Calculated properties

According to r2SCAN on r2SCAN+rVV10 geometries, a C atom (bonded to N and 3 C) of intact adsorbed tBuNH2 on amorphous Al2O3 with 7.2 OH per nm² (coverage 0.90 per nm²) (remark: one small patch, and a learned potential made the glass; the surface is metastable, as it has a lower form) has a Bader charge of C (ground state) of 0.39 e, a Bader charge of C (with the core hole, counting its charge) of -0.72 e and an adsorbate's gain of Bader electrons with the core hole (which overstates the charge transfer) of 0.10.

According to r2SCAN on r2SCAN+rVV10 geometries, a surface C atom (bonded to 3 H, and to C of the adsorbate; 1.2 Å below the adsorbate-free surface's top heavy atom) beside reacted CF3COOH (turned into C3H4F3O2 (with CH3 from the slab, on Si)) on α-cristobalite SiO2(101) surface with 2.4 OSi(CH3)3 and 2.4 OH groups per nm² (at a coverage of 0.61/nm²) (remark: one of several forms of this termination; other products may be lower) has a Bader charge of C (ground state) of 0.00 e and a Bader charge of C (with the core hole, counting its charge) of -1.09 e.

According to r²SCAN, C on an interstitial site at the growth-type I1 stacking fault on (0001) in ruthenium (P63/mmc) has a Bader charge of C (on the lowest site in the fault) of -0.90 e, a distance from C to its nearest atom (on the lowest site in the fault) of 1.976 Å, a Bader charge of C (far from the fault) of -0.90 e, a distance from C to its nearest atom (far from the fault) of 1.998 Å and a relaxation volume (far from the fault) of 8.0 Å³.

According to r2SCAN on r2SCAN+rVV10 geometries, a C atom (bonded to 3 H and N; C-N 1.45 Å; one of 4 alike) of intact adsorbed ZrCp(NMe2)3 on p(2×2)-O/Ir(111) (0.25 ML, fcc hollow) (at a coverage of 0.98/nm²) has a Bader charge of C (ground state) of 0.40 e and a range of the initial-state C 1s shifts over the like atoms (highest less lowest) of 0.27 eV.

According to r2SCAN on r2SCAN+rVV10 geometries, a C atom (in C4F5; bonded to 2 F and C; 2.6 Å above the adsorbate-free surface's top heavy atom) of reacted hexafluorobutadiene (split into C4F5 (on Si) and F (on Si)) on Si(100)-(2×1), with one H on each dimer atom (coverage 0.85 per nm²) (remark: other products may be lower; less sure, as electrons probably drifted into a level that the hole pulls down) has a Bader charge of C (with the core hole, counting its charge) of 0.26 e and an adsorbate's gain of Bader electrons with the core hole (which overstates the charge transfer) of 0.31.

At the r2SCAN on r2SCAN+rVV10 geometries level, a C atom (in C8H10O2Ru; bonded to 3 H and C; 5.6 Å above the adsorbate-free surface's top heavy atom) of the adsorbed product of the step Ru(dmbd)(CO)3 → Ru(dmbd)(CO)2* + CO* (dmbd = 2,3-dimethylbutadiene) on clean TiN(100) surface (at a coverage of 0.86/nm²) (remark: the product may have lower forms) shows a Bader charge of C (ground state) of -0.01 e.

According to r2SCAN on r2SCAN+rVV10 geometries, a C atom (bonded to 3 H and S) of intact adsorbed MeSO3H on bare Mo(110) (coverage 0.89 per nm²) (remark: at best metastable, as a reacted form is lower) has a Bader charge of C (ground state) of -0.18 e.

According to r2SCAN on r2SCAN+rVV10 geometries, a C atom (bonded to 2 O, and to O and Hf of the surface) of intact adsorbed CO2 on bare monoclinic-phase HfO2 (-111) substrate (at a coverage of 0.76/nm²) (remark: less sure, as electrons probably drifted into a level that the hole pulls down) has a Bader charge of C (with the core hole, counting its charge) of 0.96 e and an adsorbate's gain of Bader electrons with the core hole (which overstates the charge transfer) of 0.88.